DFT results

| Crystal | Case | Functional | Remark | Result |
|---|---|---|---|---|
| a-HfO₂ between platinum (111) contacts | O atom (bonded to 1 H at 0.99 Å and 3 Hf at 2.23 to 2.66 Å; bonded to the added H; 2.8 Å into the amorphous HfO2 from the electrode's outer plane) at H on O's site (1.9 Å into the amorphous HfO2 from the electrode's outer plane) in a stack | r2SCAN ΔSCF | atoms' shifts narrowly missed their lab check; one small model of the interface; the stack has a lower, rebuilt form; includes a wider rearrangement of the stack; atoms move off their sites | E_B(O 1s, with defect) − E_B(O 1s, same atom without defect) 1.27 eV |
| reaction HI* → H* + I* on Ru(0001) precovered with 1.9 chd per nm² | 1.59 nm² cell, chd: 1,3-cyclohexadiene | harmonic transition-state theory on RPBE//rev-vdW-DF2 | the saddle is mainly another motion than the bond's breaking; the reactant is unbound in this method, so this means little | log10 of the forward rate coefficient in s⁻¹ at 200 °C 12.9; log10 of the forward rate coefficient in s⁻¹ at 300 °C 12.9; log10 of the forward rate coefficient in s⁻¹ at 400 °C 12.9 |
| baddeleyite-type HfO₂ | Nb_Hf-Zr_Hf complex, charge -1, spin 1, about C1 symmetry, nucleus: Nb with 7 O at 2.11 to 2.28 Å, part of the defect and with the most spin | PBEsol on HSE06 geometries | - | spin density integrated over the atom's Voronoi cell 1.305 electrons |
| the aqueous cleavage of the Ge-O bond of Ge(OGeH3)(OH)2-OGeH3 (a cluster model of GeO2) by HF2⁻ | 3 further explicit waters, etchant at 1 mol/L, associative path | ωB97M-V/C-PCM//B3LYP-D4 | this method missed its lab check | Gibbs free energy of the product complex relative to the separated reactants at 25 °C -6.9 kJ mol⁻¹ |